Computed values

Crystal; Space group; System; Method; Remark; Result
diamond cubic Si; Fd-3m; interstitial Ir, in its lowest form at each charge; hybrid DFT (HSE06); -; "ΔE_f (q = -1, E_F = E_VBM) at a hydrostatic volume change ΔV/V_0 = -1.5% 74 meV; ΔE_f (q = -1, E_F = E_VBM) at a hydrostatic volume change ΔV/V_0 = +1.5% -74 meV; formation energy shift for q = -1 at E_F = E_V under -2% in-plane biaxial strain on (001), energetically preferred orientation 6 meV; formation energy shift for q = -1 at E_F = E_V under +2% in-plane biaxial strain on (001), energetically preferred orientation -308 meV; strain-induced shift in formation energy for the lowest-energy defect orientation, uniaxial stress along [110], -1% strain, q = -1, E_F = E_VBM -45 meV; strain-induced shift in formation energy for the lowest-energy defect orientation, uniaxial stress along [110], +1% strain, q = -1, E_F = E_VBM -69 meV"
α-cristobalite SiO2(101) with 4.9 single silanols per nm²; -; "C atom (in C2F4; bonded to 2 F and C, and to O of the surface) of reacted C2F4 (turned into C2HF4O (with OH from the slab, on Si)), coverage 0.61 per nm²"; r2SCAN on r2SCAN+rVV10 geometries; other products may be lower; "Bader charge on C in the ground state 1.82 e; Q_Bader of C (final state, incl. core-hole charge) 0.75 e; adsorbate's uptake of Bader electrons in response to core ionisation (overstates the charge transfer) 0.73"
GaN (space group P6_3mc) doped with 9.2×10²⁰ cm⁻³ of Zn replacing 2.08% of the Ga atoms; -; neutral dopants in a periodic supercell, undoped r2SCAN lattice parameters; DFT (r2SCAN); not checked against measurements; Δ(E_VBM − E_F) on switching on spin-orbit coupling for the pristine host in the rigid-band approximation (RBA) at the same p-type carrier density 0.002 eV
amorphous 1:2:1 indium-gallium-zinc oxide; -; "Ga atom (bonded to 4 O; 3.08 Å from the defect) at interstitial H (charge -1; as a hydroxyl; nearest metals Zn at 2.3 Å, Ga at 2.4 Å, Zn at 2.9 Å, In at 2.9 Å and Ga at 3.0 Å)"; DFT (r2SCAN); "not checked against measurements; a learned potential made the glass; metals trap two of the electrons, and in HSE06 such forms are almost never as stable as charge +1; includes a lasting rearrangement of the glass; without the cell's charged background, about 0.2 eV higher per unit of positive charge; with the core hole its sign may differ"; "initial-state chemical shift of the Ga 1s binding energy from its mean in the defect-free film -0.22 eV; initial-state Ga 1s core-level binding energy shift relative to the same atom in the defect-free structure 0.03 eV"
aqueous oxidation of the Ge-Ge bond of Ge(GeH3)(SiH3)(OH)-GeH3 (a cluster model of SiGe) by peracetic acid; -; single-step oxidation in 1 M etchant, 3 extra water molecules treated explicitly; ωB97M-V/C-PCM//B3LYP-D4; "this method missed its lab check; the change with temperature is unreliable; B3LYP-D4 and ωB97M-V disagree, so the saddle may be misplaced; probably too high, as this functional overestimates saddles with a long O-O bond; ωB97M-V's barriers for Ge and SiGe are far above those from measured etch rates"; decadic logarithm of the Eyring–Polanyi rate per bond in s⁻¹ at 80 °C with etchant at 1 mol dm⁻³ -8.6
the reaction MoO2Br* → MoOBr* + O* on Mo(110); -; -; rev-vdW-DF2; "the saddle has no imaginary mode on a rigid slab; the saddle is mainly another motion than the bond's breaking"; "Mo–O distance in the transition state, breaking bond 2.27 Å; Bader charge on the adsorbate in the transition state (net) -1.98 e; ZPE difference between transition state and initial state 0.00 eV"
amorphous indium gallium oxide with an atomic In:Ga ratio of 1:1; -; O atom (bonded to 2 In and 1 Ga at 1.82 to 2.14 Å), pristine, quenched model 2; LAK on r2SCAN geometries; "such values missed their lab check; a learned potential made the glass"; ¹⁷O quadrupolar coupling constant C_Q 5.40 MHz
gas-phase proton-transfer reaction Ir(CH2CHCH2)(CO)3 + HCl → IrCl(CO)3 + CH3CHCH2; -; -; transition-state theory with Eckart tunneling on PW6B95-D3(BJ)//ωB97X-D3(BJ); "the same calculation in ωB97M-V missed its lab check on rates; part of the path wasn't followed, so the barrier may be higher"; "decadic logarithm of the reaction rate constant in cm³ per molecule per second at 100 °C in the high-pressure limit -19.2; decadic logarithm of the reaction rate constant in cm³ per molecule per second at 200 °C in the high-pressure limit -18.0; decadic logarithm of the reaction rate constant in cm³ per molecule per second at 300 °C in the high-pressure limit -17.1; decadic logarithm of the reaction rate constant in cm³ per molecule per second at 400 °C in the high-pressure limit -16.5"
CCHCHCCHC(ads) → CCHCHC(ads) + CHC(ads) on C49-TiSi2(021) (Si termination, a < c < b); -; -; RPBE//rev-vdW-DF2; not checked against measurements; energy change of the surface reaction, each species adsorbed on its own 0.43 eV
elementary step Al(CH3)F* + * → Al(CH3)* + F* on Al3Ta(110) with Al termination; -; -; optB88-vdW//rev-vdW-DF2; this method puts whole depositions too far uphill; energy change of the surface reaction, each species adsorbed on its own 0.69 eV
reaction [Mn(H2O)6]²⁺ + H3SiO4⁻ ⇌ [Mn(H3SiO4)(H2O)5]⁺ + H2O in aqueous solution; -; ligand, in any protonation state: silicate; LC-ωPBE-D3(BJ)/SMD//B3LYP-D4 with no outer waters; "the same calculation in ωB97M-V/SMD missed its lab check; the method's mean absolute error on like measurements is 8.8 log units"; lg K for complex formation at 25 °C 9.5
gas-phase dissociation WCp(CO)2⁺ → WCp(CO) + CO⁺; -; -; ωB97M-V//ωB97X-D3(BJ); "not checked against measurements; a ground state's spin is unsure"; dissociation energy (T = 0 K) 9.76 eV
the reaction SiH3N(CH3)2* → N(CH3)2* + SiH3* on Si-terminated PtSi(011) (axes b < a < c); -; -; r2SCAN+rVV10//rev-vdW-DF2; not checked against measurements; energy change of the surface reaction, each species adsorbed on its own -0.78 eV
initially bare TiN(100), after replacing 2.8 N per nm² by 2 O each; -; in-plane supercell area: 0.71 nm2; r2SCAN+rVV10; a rebuilt layer, which a real surface needn't reach; "electronic work function 5.08 eV; Φ(modified) − Φ(unmodified) 2.28 eV"
monoclinic hafnium oxide; -; Mo_Hf defect, total spin moment of 2 μB in the 0 charge state and 3 μB in the -1 charge state; DD-r2SCAN; -; "mass-weighted atomic displacement between the relaxed 0 and -1 charge states 3.02 amu^½ Å; largest atomic displacement between the 0 and -1 charge states 0.30 Å"
NH2/NH-terminated amorphous Si3N4 (4.3 NH2/nm², 4.3 NH/nm²); -; "(1-ethyl-1,4-cyclohexadiene)(ethylbenzene)ruthenium adsorbed on a full inhibitor layer of butanal (bound by butanal → C4H8O*; 0.9 per nm²), 1.16 nm² periodic slab model"; transition-state theory on r2SCAN+rVV10; "not checked against measurements; one patch of a glass that a learned potential made; the slab has a lower form; with estimated vibrations"; "k_B T² d ln k_des/dT for molecular desorption at 250 °C 0.93 eV; log10 of the pre-exponential factor for molecular desorption in s⁻¹ at 250 °C 19.1; log10 k_des (k_des in s⁻¹) for desorption of the intact molecule at 150 °C 7.9; log10 k_des (k_des in s⁻¹) for desorption of the intact molecule at 250 °C 10.1; log10 k_des (k_des in s⁻¹) for desorption of the intact molecule at 350 °C 11.5"
gaseous Mg(vinyl)Cl⁻; -; doublet, anion of: chloro(vinyl)magnesium; ωB97X-D3(BJ); -; "center-to-ligand Mg-C separation 2.141 Å; r(Mg-Cl) 2.322 Å; θ(C–Mg–Cl) 116 °"
silicon–hydrogen bond hydrolysis in Si(OH)3-H by liquid water; -; associative reaction in pure water with 3 more waters included explicitly; r2SCAN-D4/SMD//B3LYP-D4; "this method missed its lab check; the change with temperature is unreliable"; "log10 of the pseudo-first-order Eyring rate constant per bond in s⁻¹ at 80 °C in pure water -0.5; log10 of the pseudo-first-order Eyring rate constant per bond in s⁻¹ at 160 °C in pure water 0.4"
polar Pca2₁ ZrO2 containing La on 6.25% of cation sites together with compensating O-site vacancies on 1.56% of O sites; -; (001) film, -2% biaxial strain, Zr30La2O63 SQS cell, single domain, axis 1 = long axis, axis 3 ∥ P (fluorite reference); DFT-PBEsol; not checked against measurements; "C44 78 GPa; C55 80 GPa; C66 117 GPa"
MoOI adsorbed on Si-terminated tetragonal MoSi2(112); -; -; detailed balance with unit sticking on rev-vdW-DF2; this method missed its lab check on binding energies; "log10 of the desorption rate constant in s⁻¹ at 200 °C -43.1; log10 of the desorption rate constant in s⁻¹ at 300 °C -32.3; log10 of the desorption rate constant in s⁻¹ at 400 °C -24.7"
reduced-density amorphous InGaZnO4 (ρ = 5.24 g cm⁻³); -; "O atom (bonded to 2 In and 1 Ga; to 1 In, 1 Ga and 1 Zn without the defect; 3.77 Å from the defect) at interstitial H (charge +1; as a hydroxyl; nearest metals In at 2.6 Å, In at 2.7 Å, Ga at 3.0 Å, Ga at 3.1 Å and Zn at 3.1 Å)"; HSE06 on r2SCAN geometries; "such values missed their lab check; a learned potential made the glass"; ¹⁷O quadrupolar coupling constant C_Q -2.70 MHz
amorphous 2:1:1 indium-gallium-zinc oxide; -; "O atom (bonded to 3 In and 1 Zn; 3.28 Å from the defect) at an O vacancy (charge +2; the missing O was bonded to 2 In and 1 Zn; nearest metals In at 2.5 Å, In at 2.5 Å, Zn at 2.6 Å, Ga at 2.7 Å and Ga at 3.4 Å)"; DFT (r2SCAN); "not checked against measurements; a learned potential made the glass; without the cell's charged background, about 0.2 eV higher per unit of positive charge; with the core hole its sign may differ"; "initial-state chemical shift of the O 1s binding energy from its mean in the defect-free film -0.25 eV; initial-state O 1s core-level binding energy shift relative to the same atom in the defect-free structure -0.28 eV"
Cu2O(100) with a bridging OH density of 5.6 nm⁻², as a model of the native oxide on Cu; -; "reaction Ru(tmm)(CO)3 → Ru(tmm)(CO)2* + CO (Ru(tmm)(CO)3 = tricarbonyl(trimethylenemethane)ruthenium) at a full inhibitor layer of acetic acid (bound by AcOH + OH* → C2H3O2* + H2O; 5.6 per nm²), less one molecule per cell,, 10 Pa gas pressure, 1.43 nm² cell"; transition-state theory on optB88-vdW//r2SCAN+rVV10; "not checked against measurements; with estimated vibrations"; "log10(r_net / s⁻¹) per site at 150 °C, competing reactions neglected -21.3; log10(r_net / s⁻¹) per site at 250 °C, competing reactions neglected -17.5; log10(r_net / s⁻¹) per site at 350 °C, competing reactions neglected -14.8"
gas-phase dissociative ionization e⁻ + GeMe3(NCO) → GeMe3⁺ + NCO + 2 e⁻; -; -; PBE0-D3(BJ)//ωB97X-D3(BJ); not checked against measurements; thermodynamic energy threshold E_thr at 0 K 10.74 eV